Crystal; Space group; Case; Theory; Remark; Mean distance to the nearest neighbour [Å]; Distance between the film's outermost nuclei [Å]; Shortest distance between two atoms [Å]
Ba2Cd; I4/mmm; (110) surface, 8.9 Å film; r2SCAN; -; 3.566; 5.990; 3.504
(11-20)-oriented IrRh2Pt surface; #166; 4.1 Å thick film; r2SCAN; -; 2.559; 2.656; 2.427
(110)-oriented BSi2P surface; #122; 5.3 Å thick film; r2SCAN; -; 2.012; 4.165; 1.916
(11-20)-oriented Sn3SeTe2 surface; #164; 6.5 Å thick film; r2SCAN; -; 2.968; 4.283; 2.791
(11-20)-oriented Fe3Co2Ni surface; #156; 7.3 Å thick film; PBEsol; not the ground state; 2.368; 6.494; 2.326
(110)-oriented LiAlSe2 surface; #122; 4.1 Å thick film; HSE06; -; 2.448; 2.389; 2.416
(100)-oriented Cu8Se surface; #139; 3.9 Å thick film; r2SCAN; -; 2.434; 2.421; 2.391
(001)-oriented Sr5Ca2 surface; #12; 9.1 Å thick film; r2SCAN; -; 4.099; 8.035; 4.063
(100)-oriented double perovskite Ba2CaReO6 surface; #87; 11.8 Å thick film; r2SCAN; -; 2.116; 11.15; 1.788
(311)-oriented Ti3Sb surface; #221; 12.4 Å thick film; PBEsol; -; 2.767; 11.07; 2.684
(100)-oriented BaSrRhO3 surface; #12; 19.6 Å thick film; r2SCAN; -; 2.207; 17.36; 1.931
(010)-oriented PbS surface; #11; 8.0 Å thick film; PBEsol; -; 2.653; 5.692; 2.595
(001)-oriented MoIr2 surface; #141; 17.3 Å thick film; r2SCAN; -; 2.682; 15.37; 2.629
(10-10)-oriented Ru3Co surface; #194; 13.7 Å thick film; PBEsol; -; 2.544; 12.00; 2.516
(010)-oriented HfZr2TiO8 surface; #44; 10.1 Å thick film; r2SCAN; doubtful: a label or description may not fit the structure that was computed; 1.965; 9.409; 1.852
(010)-oriented RbLiCdS2 surface; #12; 8.4 Å thick film; HSE06; -; 2.562; 6.716; 2.336